According to r²SCAN, rhombohedral ordered Rb₀.₂₅Na₀.₇₅Ag₂ [R3m, #160] has a bulk modulus B0 of 48 GPa.